Crystal & Symmetry & System & Method & Remark & Result \\
\hline
monoclinic HfO$_2$ & P2$_1$/c, No. 14 & substitutional Al impurity at the Hf site paired with a vacant O site, charge 0, spin 1/2, on the O site with 3 Hf at a mean 2.08 Å, about C1 symmetry, nucleus: Hf with 6 O at 2.03 to 2.25 Å, 3.41 Å from the atom with the most spin & DD-PBE0 on HSE06 geometries & hardly checked against measurements for such a metal; the orbital term is left out, and may be large; the isotropic part lacks core polarization & isotropic hyperfine coupling constant of ¹⁷⁷Hf 117 MHz; ¹⁷⁷Hf anisotropic hyperfine parameter b (A∥ = a + 2b) 9.97 MHz \\
GaN(10-10), with one NH2 on each top Ga and one H on each top N & - & adsorbed product of the step N-H* + HfCl4 → N-HfCl3* + HCl, coverage 1.01 per nm² & r2SCAN on r2SCAN+rVV10 geometries & the product may have lower forms & ΔVL on adsorption with respect to the adsorbate-free substrate 1.57 eV \\
O vacancy in a stack of monoclinic HfO$_2$(010) sandwiched between Pt(111) electrodes & - & site in the monoclinic-phase HfO$_2$ film with 3 Hf bonds, 6.3 Å from the electrode's outermost plane at interface 2, 9.4×10¹³ cm⁻² & HSE06 hybrid DFT & one site in one model; includes a wider rearrangement of the stack; a lone defect's would differ; includes a false magnetism of the electrode; far spins add noise; not checked against measurements & formation energy with E$_F$ at the electrode Fermi level, relative to O$_2$ molecules 4.80 eV; ΔE(O at this site → O interstitial inside the metal electrode), negative if downhill 5.96 eV; segregation energy of this site's O to the nearer interface (negative = segregation favored) 2.40 eV \\
amorphous phase of In-Ga-Zn-O with 3:1:2 cation stoichiometry & - & O atom (bonded to 1 In and 3 Zn; 3.09 Å from the defect) at an O vacancy (charge +2; the missing O was bonded to 1 In, 1 Ga and 2 Zn; nearest metals Ga at 1.9 Å, In at 2.4 Å, Zn at 2.4 Å, Zn at 2.9 Å and Zn at 3.0 Å) & r2SCAN meta-GGA & such values missed their lab check; a learned potential made the glass; includes a lasting rearrangement of the glass & ¹⁷O NMR quadrupolar coupling parameter C_Q 4.75 MHz; electric-field-gradient (EFG) asymmetry η 0.07 \\
clean TiN(100) surface & - & C atom (bonded to 2 C and S) of intact adsorbed PhSH, adsorbed at an areal density of 0.86/nm² & RPBE ΔSCF on r2SCAN+rVV10 geometries & its lab check passed, but had no case like this & E$_B$(C 1s) (E$_F$ = 0, calibrated to one experimental line) 285.60 eV \\
amorphous phase of In-Ga-Zn-O with 4:1:1 cation stoichiometry & - & In atom (bonded to 5 O; to 6 O without the defect; 2.41 Å from the defect) at an O vacancy holding two H (charge +2; as one H on metal and a hydroxyl; the missing O was bonded to 3 In and 1 Zn; nearest metals Zn at 1.9 Å, In at 2.1 Å, In at 2.2 Å, In at 2.4 Å and In at 3.6 Å) & r2SCAN meta-GGA & not checked against measurements; a learned potential made the glass; without the cell's charged background, about 0.2 eV higher per unit of positive charge; with the core hole its sign may differ & initial-state In 1s core-level binding energy shift relative to the In average in the defect-free film 0.57 eV; initial-state chemical shift of the In 1s XPS binding energy from the same atom's defect-free value 0.43 eV \\
NbRu & P4/mmm, No. 123 & r2SCAN-relaxed structure & r2SCAN with spin–orbit coupling & the lattice has imaginary phonons at 295 K in one or more functionals & ballistic-limit conductance per cross-sectional area, current crossing the (001) plane 1.44 ×10¹⁵ S/m²; ballistic-limit conductance per cross-sectional area, current crossing the (100) plane 1.26 ×10¹⁵ S/m²; ballistic-limit conductance per cross-sectional area, current crossing the (110) plane 1.26 ×10¹⁵ S/m²; ballistic-limit conductance per cross-sectional area, current crossing the (101) plane 1.43 ×10¹⁵ S/m²; ballistic-limit conductance per cross-sectional area, current crossing the (111) plane 1.41 ×10¹⁵ S/m² \\
HCOO(ads) on Rh(211) & - & - & RPBE//rev-vdW-DF2 & the same calculation in rev-vdW-DF2 missed its lab check & ΔE$_{form}$ with H$_2$O, CH$_4$ and H$_2$ gases as the energy reference 1.43 eV \\
TiAl$_3$ & I4/mmm, No. 139 & one Cl atom captured by the Ti monovacancy & r2SCAN+rVV10 on rescaled r2SCAN geometries & not checked against measurements & log₁₀(N$_{vac}$/N$_{host}$) for a trapped Cl fraction of 0.5 at T = 100 °C -46.8; log₁₀(N$_{vac}$/N$_{host}$) for a trapped Cl fraction of 0.5 at T = 400 °C -26.4; log₁₀(N$_{vac}$/N$_{host}$) for a trapped Cl fraction of 0.5 at T = 800 °C -17.0 \\
hydroxylated m-ZrO$_2$($\bar{1}$11), bridging OH coverage 4.5 nm⁻² & - & reaction Ru(chd)(CO)3 → Ru(chd)(CO)2* + CO (Ru(chd)(CO)3 = tricarbonyl(1,3-cyclohexadiene)ruthenium), supercell area 1.33 nm², p$_{gas}$ = 10 Pa & transition-state theory on HSE06-D3(BJ)//r2SCAN+rVV10 & r2SCAN+rVV10 missed its lab check on sticking probabilities & log10 of the site-normalised net rate (s⁻¹) at 150 °C, parallel reactions not considered -8.4; log10 of the site-normalised net rate (s⁻¹) at 250 °C, parallel reactions not considered -7.1; log10 of the site-normalised net rate (s⁻¹) at 350 °C, parallel reactions not considered -6.2; log10 of the site-normalised net rate (s⁻¹) at 450 °C, parallel reactions not considered -5.5 \\
amorphous phase of In-Ga-Zn-O with 1:3:6 cation stoichiometry & - & O atom (bonded to 3 Ga; 2.73 Å from the defect) at an O vacancy holding two H (charge 0; as two H on metals; the missing O was bonded to 1 Ga and 3 Zn; nearest metals Zn at 2.0 Å, Zn at 2.1 Å, Ga at 2.6 Å, Zn at 2.8 Å and Zn at 3.3 Å) & r2SCAN meta-GGA & not checked against measurements; a learned potential made the glass; with the core hole its sign may differ & initial-state O 1s core-level binding energy shift relative to the O average in the defect-free film 0.62 eV; initial-state chemical shift of the O 1s XPS binding energy from the same atom's defect-free value -0.14 eV \\
sphalerite-type GaN with Nd occupying 4.17% of the cation sublattice & - & zero external stress, random alloy modelled by one Ga$_{46}$Nd$_2$N$_{48}$ SQS & r2SCAN meta-GGA & not checked against measurements & a-axis lattice parameter 4.539 Å \\
β-Si3N4(0001) with 6.0 NH2 and 6.0 NH per nm² & - & etch step (*N)2(*NH)SiH + HF(g) + H2O(g) → (*N)2(*NH)SiF + H2(g) + H2O(g) (HF replacing H, with H2O as the proton's relay), 1.50 nm² cell & r2SCAN+rVV10 & - & highest occupied level of the slab relative to the vacuum level before reaction -4.33 eV; slab LUMO energy vs. vacuum before the reaction step -0.54 eV; difference in outward supercell dipole between the transition state and the starting surface (TS minus surface) -0.01 e Å \\
gaseous GaH2(AsH3) & - & name: (arsine)dihydridogallium & binary-encounter-Bethe (BEB) theory on Hartree-Fock orbitals with an ωB97M-V threshold & not checked against measurements & total electron impact ionisation cross-section at 8 eV 0.313 Å²; total electron impact ionisation cross-section at 10 eV 0.791 Å²; total electron impact ionisation cross-section at 12 eV 1.39 Å²; total electron impact ionisation cross-section at 15 eV 2.60 Å²; total electron impact ionisation cross-section at 20 eV 4.90 Å²; total electron impact ionisation cross-section at 30 eV 7.59 Å² \\
diamond cubic Si & - & substitutional C paired with interstitial O, charge 0, atom: O with 2 Si at 1.61 to 1.63 Å, part of the defect & HSE06 ΔSCF on r2SCAN geometries & such values missed their lab check; one k-point can split like atoms by about 0.3 eV & O 1s binding energy minus that of interstitial oxygen in charge state 0 0.17 eV \\
free-standing rutile (P42/mnm) TiO$_2$(110) slab with 4 cation layers & - & (2×1) surface cell of 38 Å², 1 H$_2$O adsorbed per side & r2SCAN+rVV10 & not checked against measurements & ECN of cation layer 1 from each surface, averaged over the two sides 5.3; ECN of cation layer 2 from each surface, averaged over the two sides 5.6 \\
tetragonal (P4mm) BaTiO$_3$(001) sandwiched between RuO$_2$-terminated SrRuO$_3$(001) electrodes under short-circuit conditions & - & 17 cation planes thick, ending in BaO, cubic perovskite SrRuO3 strained to fit the film, abrupt single-domain model, with Sr in place of all the outermost cations at its top interface, at the bottom electrode & PBEsol on r2SCAN+rVV10 geometries & the same calculation in r2SCAN+rVV10 missed its lab check; sensitive to spin; a band edge may be pinned at the Fermi level; includes any change in the interface's bonding & n-type SBH difference between polarization states (away from minus toward the electrode) 0.67 eV \\
hydroxylated α-cristobalite SiO$_2$(101) (single silanols, 4.9 OH/nm²) & - & N atom (in F4H2NW; bonded to 2 H and W) of the adsorbed product of the step O-WF5* + NH3 → O-WF4(NH2)* + HF (earlier: WF6 binds at O-H and loses F as HF), adsorbed at an areal density of 0.61/nm² & r2SCAN+rVV10 & the product may have lower forms & shortest N-H bond distance 1.01 Å; longest N-H bond distance 1.02 Å; nitrogen–tungsten bond length 1.92 Å; vertical distance above the highest heavy atom of the adsorbate-free surface 1.7 Å \\
F-terminated Si$_{0.5}$Ge$_{0.5}$(100)-(2×1) surface with one F per dimer atom & - & etch step (*Si)2(*SiF)GeF + H(g) → (*Si)(*SiF)GeHF + *Si• (H• breaking the Ge-Si back bond, from the Ge side), starting geometry around one Ge atom: Ge-F bond of 1.74 Å, Ge-Si bonds of 2.40, 2.41 and 2.46 Å, in a cell of 1.22 nm² & rev-vdW-DF2//r2SCAN+rVV10 & not checked against measurements; one random arrangement of the alloy; other bonds change too & product energy with respect to the separated reactants -1.56 eV \\
InCl(NH$_3$) + Cl channel of gas-phase InCl$_2$(NH$_3$) dissociation & - & - & B2GP-PLYP-D3(BJ)//ωB97X-D3(BJ) & not checked against measurements & energy required to break the bond at T = 0 K 2.19 eV \\
short-circuited Pt(111)/wurtzite AlN(0001)/Pt(111) capacitor & - & single-domain film of 12 cation layers, abrupt interfaces, fcc-Pt coherently strained to the film & TASK on r2SCAN+rVV10 geometries & the same calculation in HSE06 missed its lab check; an electrode reconstructed & φ$_{Bn}$ at the interface where P points from the electrode into the film 4.38 eV; electron Schottky barrier height with polarization pointing toward the interface 4.33 eV; E$_F$ − E$_V$ at the interface that the polarisation points away from 1.63 eV; depth of the valence-band maximum below the electrode Fermi level (P toward the interface) 1.68 eV \\
MeNH2 adsorbed on bare RuAl(110) & - & coverage 1.00 × 10¹⁴ cm⁻², molecular state & rev-vdW-DF2 & - & shortest bond length between an N atom of the adsorbate and an Ru atom of the surface 2.23 Å \\
3R-MoS$_2$ & - & substitutional P impurity at the Mo site, Δμ$_i$ = 0 for all elements, relative to the elemental phases & r2SCAN+rVV10 with HSE06 band edges & not checked against measurements & defect formation enthalpy with the Fermi energy at midgap 5.06 eV; lowest-formation-energy charge state at midgap -1 e \\
reaction Ir(cyclo[CCHCHCHCH])(C2H4)2* → Ir(C2H4)2* + cyclo[CCHCHCHCH]* on Si-terminated IrSi(011) (axes b < a < c) & - & - & optB88-vdW//rev-vdW-DF2 & this method puts whole depositions too far uphill & reaction energy E$_{rxn}$, non-interacting separate adsorbates -0.04 eV \\
amorphous In-Ga-Zn oxide (In:Ga:Zn = 1:1:2) & - & O atom (bonded to 2 In and 1 Zn; 2.71 Å from the defect) at interstitial H (charge -1; as H on metal; nearest metals Zn at 1.7 Å, In at 1.9 Å, Zn at 2.7 Å, Ga at 2.9 Å and Zn at 3.4 Å) & r2SCAN meta-GGA & not checked against measurements; a learned potential made the glass; usually not the lowest form at this charge; includes a lasting rearrangement of the glass; without the cell's charged background, about 0.2 eV higher per unit of positive charge; with the core hole its sign may differ & initial-state O 1s core-level binding energy shift relative to the O average in the defect-free film -0.54 eV; initial-state chemical shift of the O 1s XPS binding energy from the same atom's defect-free value -0.13 eV \\
the aqueous cleavage of the Si-N bond of SiF3-N(SiH3)2 (a cluster model of silicon nitride) by F⁻ with NH4⁺ & - & 3 further explicit waters, etchant at 1 mol/L, its parts already together, associative path & ωB97M-V/SMD//B3LYP-D4 & this method missed its lab check & relative Gibbs energy of the pre-reactive complex (25 °C, separated reactants as zero) 31.0 kJ/mol; ΔG of the first intermediate (adduct) vs. separated reactants at 25 °C -35.3 kJ/mol; relative free energy of TS2 at 25 °C (Si-O bond formation, separated reactants taken as zero) -9.7 kJ/mol; ΔG(IM2) relative to isolated reactants (adduct, T = 25 °C) -14.4 kJ/mol; TS3 free energy referenced to the free reactants (H transfer, 25 °C) 4.2 kJ/mol; Gibbs energy ΔG at 25 °C of the third intermediate (an adduct) referenced to infinitely separated reactants -7.4 kJ/mol \\
vitreous Hf$_2$Si$_2$O$_5$N$_2$ & - & reaction Si-O + H2O → Si-OH + H-O of one molecule with one Si-O bond, at one 1.7 Å bond picked as typical, with the attacked Si bonded to 3 O and 1 N, and the leaving O to 2 Si and 1 Hf at angles of 121° and 127° to the bond, at the transition state & r2SCAN+rVV10 & a learned potential made the glass; other bonds change too & imaginary vibrational frequency with the remaining glass atoms frozen 105 cm^-1; Si(attacked)–O(leaving) distance 3.13 Å; Si···O separation of the attacked centre and the guest molecule's O 2.42 Å; distance of the transferred hydrogen atom from the molecule's oxygen atom 1.32 Å; d(O_leaving–H_transferred) 1.07 Å \\
Cu(CH3C(O)CHC(CH2)O)(acac) adsorbed on Cu(111) & - & acac: acetylacetonate & rev-vdW-DF2 & - & adsorbate net charge from Bader charge analysis -1.08 e; ΔΦ (after minus before adsorption) at one adsorbate per 1.41 nm² -0.84 eV; top harmonic vibrational frequency of the adsorbed species 3081 cm^-1 \\
MoP & P-6m2 & free-standing 0.8 nm thick (0001) film, 5 atomic layers, both faces Mo-terminated, with 5.5 Cl atoms/nm² adsorbed in an ordered layer on the top face & RPBE on rescaled r2SCAN geometries & this method missed its lab check on elements' work functions & electron work function W, mean of the top and bottom sides 4.08 eV \\
O-deficient, Ga-doped monoclinic ZrO$_2$ (P21/c), 12.5% of cation sites holding Ga and 3.12% of O sites empty for charge neutrality & - & film constrained in plane to the (001) net of the polar phase, biaxially strained by +2%, own lowest-energy orientation, alloy modeled by one Zr$_{28}$Ga$_4$O$_{62}$ SQS & DFT (PBEsol) & not checked against measurements & pseudocubic lattice parameter, shortest axis 5.084 Å; middle pseudocubic lattice parameter 5.137 Å; longest pseudocubic axis 5.354 Å \\
gas-phase ligand-exchange reaction MoO$_2$Br$_2$ + AlH$_3$ → MoH(O)$_2$Br + AlH$_2$Br & - & - & transition-state theory with Eckart tunneling on PBE0-D3(BJ)//ωB97X-D3(BJ) & not checked against measurements; in ωB97M-V at 300 °C it's limited by collisions, so only an upper bound; overstated, as the saddle lies below the reactants & log₁₀ of the second-order rate constant (cm³ molecule⁻¹ s⁻¹) in the infinite-pressure limit at 100 °C -9.4; log₁₀ of the second-order rate constant (cm³ molecule⁻¹ s⁻¹) in the infinite-pressure limit at 200 °C -9.3; log₁₀ of the second-order rate constant (cm³ molecule⁻¹ s⁻¹) in the infinite-pressure limit at 300 °C -9.3; log₁₀ of the second-order rate constant (cm³ molecule⁻¹ s⁻¹) in the infinite-pressure limit at 400 °C -9.3 \\
CaCuP & P6$_3$/mmc, No. 194 & r2SCAN-relaxed structure & r2SCAN + Boltzmann transport with a constant mean free path & not checked against measurements; its Fermi surface is small, so slight doping could change this greatly; it has a gap, or nearly one, in some functional, so may be no metal & orbital magnetoresistance with the field perpendicular to the current (three-axis average, field × mean free path = 100 T nm) 4.2 %; orbital magnetoresistance with the field perpendicular to the current (three-axis average, field × mean free path = 1000 T nm) 250 %; three-axis-averaged longitudinal orbital magnetoresistance at Bλ = 100 T·nm 0.15 %; three-axis-averaged longitudinal orbital magnetoresistance at Bλ = 1000 T·nm 2.2 % \\